Computed values

- C2/m Al2O3 (100) covered by I4_1/amd CaCrO4 (101): r²SCAN+rVV10 work of separation 0.77 J/m², shortest distance across 1.97 Å, interface dipole -1.39 eV
- HfOs on GaAs(001): r2SCAN interface energy 1.00 J/m²
- CuAu (101) coating on C49-structured TiSi2 (010): r²SCAN+rVV10 work of separation 2.95 J/m², work of adhesion (at most twice the metal's surface energy) 2.81 J/m², contact angle 0 degrees, spacing 1.77 Å
- Fddd Ag2SeO4 (011) covered by Fd-3m ZnGa2O4 (110): r²SCAN+rVV10 work of separation 1.18 J/m², shortest distance across 1.99 Å, interface dipole 1.09 eV
- a-Al2O3 deposited on InAlAs2: dielectric-dependent PBE0 (remark: a learned potential made the glass; this method failed its lab check) theoretical insulator gap 7.250 eV
- Cc Cu2GeSe3 (010) covered by I4/mmm VNi3 (112): r²SCAN+rVV10 shortest distance across 2.25 Å, interface dipole 0.41 eV
- CoAl (110) coating on graphite-structured C (0001): r²SCAN+rVV10 spacing 3.67 Å
- Ir (001) coating on CaWO4 (001): r²SCAN+rVV10 (remark: this method failed a lab check: a work of adhesion's change between two substrates) work of separation 0.94 J/m², work of adhesion (at most twice the metal's surface energy) 0.94 J/m², contact angle 137 degrees
- I-42d MgSiAs2 (101) covered by P6_3/mmc RhTe (10-10): r²SCAN+rVV10 (remark: this method failed a lab check: work of separation) work of separation 0.96 J/m²
- vertical PtSeTe/HfS2 heterostructure of monolayers: r²SCAN+rVV10 (remark: unreliable, as it has next to no gap) binding energy 14.35 meV/Å², spacing 3.543 Å, interface dipole -0.193 eV
- ZrPt3 on top of 6H-SiC (0001): r2SCAN interface energy 1.29 J/m²
- HfSi2 on Si(111), with segregated Zr: r2SCAN interface energy 0.67 J/m²
- a-Ti0.6Er0.4O1.8 deposited on GaN: r²SCAN with hybrid band edges (remark: a learned potential made the glass; this method failed a lab check: barrier for electrons; 4f levels left out) electron barrier 0.948 eV
- Si in place of Ge at the interface of NiGe(101) on Ge(111), 1.79×10¹⁴ per cm²: r2SCAN (remark: an idealized interface; this method failed its lab check) segregation energy (from the interior of Ge) -0.29 eV, segregation energy (from the interior of NiGe) 0.08 eV, partition energy (inside NiGe less inside Ge) -0.37 eV, shift of the electron barrier (doped less clean) 0.00 eV
- HfSeS on MoSi2N4: HSE06 with r²SCAN's spin-orbit shift theoretical lower sheet's gap 2.396 eV, theoretical upper sheet's gap 1.411 eV
- P63/mmc Ti2AlC(0001) on Cmc21 Si2N2O(110): r²SCAN+rVV10 shortest distance across 2.06 Å, interface dipole 0.76 eV
- crystalline Pt3Al/a-Al2O3 interface: r2SCAN (remark: a learned potential made the glass) work function of the parted electrode 5.057 eV, unrelaxed work of separation 1.764 J/m²
- I-4 Hg2GeSe4 (001) covered by Pnma SrRuO3 (010): r²SCAN+rVV10 (remark: this method failed a lab check: work of separation) work of separation 1.12 J/m²
- Fm-3m GeTe (100) covered by Amm2 BaTiO3 (100): r²SCAN+rVV10 with HSE06 band edges valence offset (film less substrate) -2.18 eV, conduction offset (film less substrate) 1.06 eV
- Ge substituting for Si at the Si(110)/SiO2 interface (graded model), at a coverage of 1.59 × 10¹⁴ atoms cm⁻²: HSE06 (remark: an idealized interface; this method failed its lab check) segregation energy (from the interior of Si) -0.11 eV, potential step from the dopant (rise of SiO2's bands against Si's) -0.03 eV
- Ibam SiSe2 (100) covered by Pnma Mg2SiO4 (100): r²SCAN+rVV10 with HSE06 band edges valence offset (film less substrate) -0.22 eV, conduction offset (film less substrate) 3.91 eV
- Au(001) on HfO2(−111) (baddeleyite structure): r²SCAN+rVV10 (remark: this method failed a lab check: a work of adhesion's change between two substrates) work of separation 0.85 J/m², work of adhesion (at most twice the metal's surface energy) 0.85 J/m², contact angle 113 degrees
- Im-3m W (100) covered by P4_2/nmc HfO2 (001) (distorted by relaxation): r²SCAN+rVV10 (remark: this method missed its lab check) static permittivity of the film's bulk crystal along the normal 16.9, electronic permittivity of the film's bulk crystal along the normal 4.48
- β-Ga1.5Al0.5O3/β-AlGa0.5In0.5O3 heterojunction, strained to β-Ga1.5Al0.5O3 (001): a dielectric-dependent hybrid+SOC (remark: this method failed a lab check: barrier for holes) hole barrier from the first layer into the second -0.125 eV